Formula; Symmetry; System; Method; Remark; Result
orthorhombic Al3Cd3Ir2Rh4; Pmmm; on the lattice of Ir2Rh4Al3Ga3; DFT-LDA; -; N(E) within ~0.4 eV of EF 0.346 states/eV per atom
tetragonal AlLiPdZr; P4/nmm; -; DFT-LDA; -; N(E) within ~0.4 eV of EF 0.392 states/eV per atom
ScCoC; P42/mmc; spins alternating (110) planes; r2SCAN-L; -; N(E) within ~0.4 eV of EF 0.530 states/eV per atom
orthorhombic BiPTe; Pnma; -; DFT (PBEsol); -; "N(E) within ~0.4 eV of EF 0.246 states/eV per atom; isotropic shear modulus μ (Hill approximation) 20.64 GPa; aggregate Young's modulus Y (VRH) 52.53 GPa; Poisson's ratio (Voigt–Reuss–Hill average) 0.272; aggregate compressional wave velocity VP 2.961 km s⁻¹; transverse acoustic velocity vT in polycrystalline form 1.656 km s⁻¹"
Mo7Co6; R-3m; +3% uniaxial strain along [1-100]; hybrid DFT (HSE06); -; "N(E) within ~0.4 eV of EF 0.569 states/eV per atom; strain energy per atom 9.295 meV/atom; uniaxial stress (+ tensile, − compressive) 8.245 GPa"
orthorhombic NbPdSi; Pnma; +1.2% biaxial strain in the (010) plane; DFT (r2SCAN); -; "N(E) within ~0.4 eV of EF 0.525 states/eV per atom; strain energy per atom 2.983 meV/atom; half-trace of the in-plane stress tensor (compression negative) 2.580 GPa"
tetragonal Co2PdPt; P4/mmm; no spin; DFT-LDA; -; N(E) within ~0.4 eV of EF 2.125 states/eV per atom
trigonal Ga8HfMn3; P3m1; at 6 GPa; BLYP; -; "N(E) within ~0.4 eV of EF 0.470 states/eV per atom; spin polarisation near the Fermi level -0.62 %; largest single-site spin moment (m_max) 3.377 μB"
tetragonal HfIn2Zn12Zr; I4/mmm; -; hybrid DFT (HSE06); -; N(E) within ~0.4 eV of EF 0.366 states/eV per atom
monoclinic Mo4STe9Ti; Cm; -; DFT-LDA; -; N(E) within ~0.4 eV of EF 0.395 states/eV per atom
4Hb-tantalum(IV) sulfide; P63/mmc; +3% uniaxial strain along [1-100]; HSE12; -; N(E) within ~0.4 eV of EF 0.333 states/eV per atom
tetragonal Ir3NiSi2; P-4m2; -; vdW-DF-cx; -; N(E) within ~0.4 eV of EF 0.626 states/eV per atom
orthorhombic AgCuGeHgSe4; Ama2; -; DFT (r2SCAN); -; "N(E) within ~0.4 eV of EF 0.390 states/eV per atom; energy relative to the I-4 ordering 81.88 meV/atom"
orthorhombic PbPt10Sn; Pmmm; -; DFT (PBEsol); -; "N(E) within ~0.4 eV of EF 0.836 states/eV per atom; isotropic shear modulus μ (Hill approximation) 51.59 GPa; aggregate Young's modulus Y (VRH) 144.2 GPa; Poisson's ratio (Voigt–Reuss–Hill average) 0.398; aggregate compressional wave velocity VP 3.921 km s⁻¹; transverse acoustic velocity vT in polycrystalline form 1.617 km s⁻¹"
tetragonal GeSi2Ti5; I4/mcm; -; DFT (PBEsol); -; N(E) within ~0.4 eV of EF 1.001 states/eV per atom
monoclinic S5TaTe3W3; Pm; -; MS-B86bl; -; N(E) within ~0.4 eV of EF 0.357 states/eV per atom
orthorhombic AgInS; Ima2; -; rev-vdW-DF2; doubtful: it relaxed to a cell whose proportions differ from the given one's by over 8%; N(E) within ~0.4 eV of EF 0.244 states/eV per atom
tetragonal Ru4Sn6Y; I-42m; -; revTPSS; -; N(E) within ~0.4 eV of EF 0.582 states/eV per atom
orthorhombic copper cadmium germanium sulfide; Ama2; -; hybrid DFT (HSE06); -; N(E) within ~0.4 eV of EF 0.247 states/eV per atom
orthorhombic Ag3Hf3Hg2MgTi3; Cmm2; +1% uniaxial strain along [010]; optB86b-vdW; -; N(E) within ~0.4 eV of EF 0.655 states/eV per atom
monoclinic Al7NiRh2Ru4; C2/m; at 3 GPa; DFT (PBEsol); -; N(E) within ~0.4 eV of EF 0.327 states/eV per atom
monoclinic Ag3Au8; C2/m; -1.5% biaxial strain in the (001) plane; vdW-DF-cx; -; "N(E) within ~0.4 eV of EF 0.262 states/eV per atom; strain energy per atom 3.785 meV/atom; half-trace of the in-plane stress tensor (compression negative) -2.441 GPa"
HfV2Ta6C6; Immm; -; DFT (PBEsol); -; N(E) within ~0.4 eV of EF 0.469 states/eV per atom
triclinic C2In12NP3; P1; +2.4% biaxial strain in the (001) plane; r2SCAN+SOC; -; N(E) within ~0.4 eV of EF 0.248 states/eV per atom
monoclinic Ag3Au3In2; C2; +3% biaxial strain in the (001) plane; DFT (PBEsol); -; "N(E) within ~0.4 eV of EF 0.305 states/eV per atom; half-trace of the in-plane stress tensor (compression negative) 3.050 GPa"
orthorhombic Al3Fe12Ga; Imm2; spins alternating (010) planes; HLE17; -; "N(E) within ~0.4 eV of EF 0.982 states/eV per atom; largest single-site spin moment (m_max) 2.399 μB"
tetragonal Cd3GaIn4Zr8; I4/mmm; -1.5% uniaxial strain along [001]; rMS-RPBEl; -; N(E) within ~0.4 eV of EF 0.714 states/eV per atom
NbW3S7Se; P3m1; +0.75% biaxial strain in the (0001) plane; r2SCAN+D3(BJ); -; N(E) within ~0.4 eV of EF 0.203 states/eV per atom
tetragonal Fe3Pd4RuSc8; I4/mmm; at 6 GPa; TM; -; N(E) within ~0.4 eV of EF 0.364 states/eV per atom
LaPdAl; Pnma; -; PBEsol+SOC; -; N(E) within ~0.4 eV of EF 0.522 states/eV per atom
hexagonal Cu9InSn2; P-6m2; on the lattice of Ag9InSn2; AM05; -; N(E) within ~0.4 eV of EF 0.341 states/eV per atom
NbMoSeTe3; P-6m2; -; DFT-LDA; -; N(E) within ~0.4 eV of EF 0.540 states/eV per atom